Computed values

## TiNiAu (I4mm)
DFT-r2SCAN results
interband ε2 (3 eV): 27
interband ε2 (5 eV): 7.2

## MgZr2Cu (P4mm)
DFT-r2SCAN results
interband ε2 (3 eV): 11
interband ε2 (5 eV): 7.4

## CuIr2Mg5 (Pbam)
DFT-r2SCAN results
interband ε2 (0.5 eV): 141
interband ε2 (0.75 eV): 89
interband ε2 (1 eV): 49
interband ε2 (1.25 eV): 25
interband ε2 (1.5 eV): 18
interband ε2 (2 eV): 14

## InMoNb14 (P4/mmm)
DFT-r2SCAN results
interband ε2 (0.5 eV): 114
interband ε2 (0.75 eV): 75
interband ε2 (1 eV): 58
interband ε2 (1.25 eV): 41
interband ε2 (1.5 eV): 35
interband ε2 (2 eV): 23

## B20 RhSi (P213)
DFT-r2SCAN results
interband ε2 (0.5 eV): 3.8
interband ε2 (0.75 eV): 18
interband ε2 (1 eV): 43
interband ε2 (1.25 eV): 39
interband ε2 (1.5 eV): 16
interband ε2 (2 eV): 9.4

## 6R-calcium digermanide (R-3m)
DFT-r2SCAN results
interband ε2 (0.5 eV): 0.71
interband ε2 (0.75 eV): 2.0
interband ε2 (1 eV): 3.5
interband ε2 (1.25 eV): 4.9
interband ε2 (1.5 eV): 8.0
interband ε2 (2 eV): 13

## ordered Ba0.75Sr0.25Ag (Pmm2)
DFT-r2SCAN results
interband ε2 (0.5 eV): 34
interband ε2 (0.75 eV): 33
interband ε2 (1 eV): 26
interband ε2 (1.25 eV): 19
interband ε2 (1.5 eV): 13
interband ε2 (2 eV): 8.4

## GaPt3B (R32)
DFT-r2SCAN results
interband ε2 (0.5 eV): 102
interband ε2 (0.75 eV): 73
interband ε2 (1 eV): 42
interband ε2 (1.25 eV): 36
interband ε2 (1.5 eV): 30
interband ε2 (2 eV): 23

## GaAu (Pnma)
DFT-r2SCAN results
interband ε2 (3 eV): 11
interband ε2 (5 eV): 4.0

## Co2LaAs2 (I4/mmm)
DFT-r2SCAN results
interband ε2 (0.5 eV): 33
interband ε2 (0.75 eV): 33
interband ε2 (1 eV): 24
interband ε2 (1.25 eV): 18
interband ε2 (1.5 eV): 16
interband ε2 (2 eV): 13

## CuPdHf4P2 (Pm)
DFT-r2SCAN results
interband ε2 (3 eV): 13
interband ε2 (5 eV): 10

## MoV2B6 (P6/mmm)
DFT-r2SCAN results
interband ε2 (3 eV): 12
interband ε2 (5 eV): 8.2

## GaZn3Pt4Sr2 (P-4m2)
DFT-r2SCAN results
interband ε2 (3 eV): 9.0
interband ε2 (5 eV): 4.7

## Al2Mg (Fd-3m)
DFT-r2SCAN results
interband ε2 (0.5 eV): 126
interband ε2 (0.75 eV): 61
interband ε2 (1 eV): 68
interband ε2 (1.25 eV): 63
interband ε2 (1.5 eV): 47
interband ε2 (2 eV): 28

## V6GaAl (Pm-3)
DFT-r2SCAN results
interband ε2 (0.5 eV): 77
interband ε2 (0.75 eV): 51
interband ε2 (1 eV): 40
interband ε2 (1.25 eV): 35
interband ε2 (1.5 eV): 29
interband ε2 (2 eV): 28

## InBaSi (P6_3/mmc)
DFT-r2SCAN results
interband ε2 (0.5 eV): 10
interband ε2 (0.75 eV): 12
interband ε2 (1 eV): 6.4
interband ε2 (1.25 eV): 6.7
interband ε2 (1.5 eV): 11
interband ε2 (2 eV): 17

## Bi2La2O7 (Fd-3m)
DFT-r2SCAN results
interband ε2 (3 eV): 1.8
interband ε2 (5 eV): 1.3

## Sn12Pd4La (Im-3)
DFT-r2SCAN results
interband ε2 (0.5 eV): 105
interband ε2 (0.75 eV): 75
interband ε2 (1 eV): 51
interband ε2 (1.25 eV): 40
interband ε2 (1.5 eV): 33
interband ε2 (2 eV): 31

## IrHo (Pm-3m)
DFT-r2SCAN results
interband ε2 (3 eV): 7.2
interband ε2 (5 eV): 15

## InNb3 (Cmcm)
DFT-r2SCAN results
interband ε2 (0.5 eV): 70
interband ε2 (0.75 eV): 56
interband ε2 (1 eV): 47
interband ε2 (1.25 eV): 40
interband ε2 (1.5 eV): 38
interband ε2 (2 eV): 25

## SnCu3La2Ge4 (P-4m2)
DFT-r2SCAN results
interband ε2 (3 eV): 16
interband ε2 (5 eV): 9.3

## Ti8C3N4 (C2/m)
DFT-r2SCAN results
interband ε2 (3 eV): 11
interband ε2 (5 eV): 9.0

## Ca2AgSi (P21/m)
DFT-r2SCAN results
interband ε2 (3 eV): 8.0
interband ε2 (5 eV): 4.9

## AuFe4Ti (F-43m)
DFT-r2SCAN results
interband ε2 (3 eV): 15
interband ε2 (5 eV): 6.9